With r²SCAN+rVV10, we obtain for the reaction O-H* + ZnEt2 → O-ZnEt* + C2H6 (first ligand exchange) on hydroxylated α-Al2O3 substrate, (0001) face, bridging OH site density 15.3 nm⁻² (1.37 nm² cell) an interatomic distance of the newly created Zn-O bond in the reaction product of 1.85 Å.
Calculations on the reaction O-ZnEt* + N2O → O-Zn(OEt)* + N2 (oxidant's insertion; following O-H* + ZnEt2 → O-ZnEt* + C2H6; the grafted Zn is bonded to one O and one OH of the surface) on wurtzite-phase ZnO(0001) ALD starting surface with 5.6 bridging hydroxyls (OH) per nm² (1.08 nm² cell) with r²SCAN+rVV10 (remark: the polar slab has an unscreened field) yield an interatomic distance of the newly created Zn-O bond in the reaction product of 1.82 Å and an interatomic distance of the newly created C-O bond in the reaction product of 1.40 Å.